First-principles data

Within HSE06 hybrid DFT, an ultrathin sheet of CdZnCl4 is found to have an ionization energy of 8.75 eV.
An ultrathin sheet of PdPtS4 (under an in-plane biaxial strain of -3%) was studied in r2SCAN meta-GGA, where its ionization energy equals 6.46 eV.
A sheet of ZnCl2 was studied in LAK, where its ionization energy equals 8.39 eV.
An ultrathin sheet of Hf2S3Se was studied in HSE06@PBE, where its ionization energy equals 6.53 eV.
Within r2SCAN+D4, a sheet of BiSbTe3 (+1.5% biaxial strain in its plane) (remark: doubtful) is found to have an ionization energy of 5.37 eV.
An ultrathin sheet of ZrHf3Se4Te4 (under an in-plane biaxial strain of +1.5%) was studied in DFT (PBEsol), where its ionization energy equals 4.87 eV.
Within DFT (PBE), an ultrathin sheet of GeSe (germanium(II) selenide) is found to have an ionization energy of 4.52 eV.
An ultrathin sheet of PbO (plumbous oxide) was studied in PBE0@PBE, where its ionization energy equals 5.77 eV.
Within r2SCAN+rVV10, an ultrathin sheet of Bi3SbTe6 is found to have an ionization energy of 5.41 eV.
An ultrathin sheet of MoWS2Se2 was studied in DFT (PBEsol), where its ionization energy equals 5.50 eV.
A sheet of Ge2S3Se was studied in HSE06@PBE (remark: doubtful), where its ionization energy equals 6.58 eV.
An ultrathin sheet of ReMoV2SeS7 (keeping the W2MoReSeS7 lattice) was studied in DFT (PBEsol) (remark: doubtful), where its ionization energy equals 5.46 eV.
Within HSE06@PBE, an ultrathin sheet of InS (indium(II) sulfide) is found to have an ionization energy of 6.86 eV.
An ultrathin sheet of BiSb3S6 (under an in-plane biaxial strain of +0.8%) was studied in HSE06 hybrid DFT, where its ionization energy equals 6.11 eV.
An ultrathin sheet of ReVS4 (under an in-plane biaxial strain of -2%) was studied in r2SCAN meta-GGA, where its ionization energy equals 5.83 eV.
Within HSE06 hybrid DFT, an ultrathin sheet of MoWSe4 (+1.2% in-plane uniaxial strain perpendicular to the shortest lattice vector) is found to have an ionization energy of 5.63 eV.
An ultrathin sheet of Bi2SnTe4 was studied in r2SCAN meta-GGA, where its ionization energy equals 5.27 eV.
Within BLYP, an ultrathin sheet of Zr2S2SeTe (under an in-plane biaxial strain of +6%) (remark: doubtful) is found to have an ionization energy of 5.34 eV.
A sheet of WSSe (-1% biaxial strain in its plane) was studied in DFT (PBEsol) (remark: doubtful), where its ionization energy equals 5.01 eV.
Within DFT (PBEsol), an ultrathin sheet of Sc2SeTe2 is found to have an ionization energy of 5.14 eV.
An ultrathin sheet of Ti2S3Se was studied in DFT (PBEsol), where its ionization energy equals 6.22 eV.
An ultrathin sheet of In8Te2Se5S was studied in DFT (PBEsol), where its ionization energy equals 5.81 eV.
An ultrathin sheet of GaP (gallium monophosphide) (keeping the GaAs lattice) was studied in HSE06 hybrid DFT, where its ionization energy equals 5.81 eV.
An ultrathin sheet of MoSeTe (uniaxial Δa/a0 = +3%, with a the shortest lattice vector) was studied in DFT (PBEsol) (remark: doubtful), where its ionization energy equals 4.88 eV.